DFT results

Calculations on BiSb₅Se₆Te₃ (P1, no. 1) with r²SCAN+D3(BJ) yield a cell length a of 4.129 Å, a b of 10.15 Å and a cell parameter along the c axis of 10.94 Å. With DFT-HSE06, we obtain for a neutral vacancy on the arsenic sublattice (V(As)) (site 4 of 4) in Ga₂AlAs₂Sb (Pm, no. 6) (24-atom cell) a calculated HOMO-LUMO gap of 0.000 eV. With DFT-HSE06, we obtain for KMnF3 (I4/mcm) (remark: not the ground state) a magnetic moment of 1.00 μB per atom. With HSEsol, we obtain for a (110) film of Ir2CoGe4 (about 10 Å thick (on the ordered crystal's own axes)) an electronic DOS in a window of about ±0.2 eV centered on the Fermi energy of 0.383 states/eV per atom.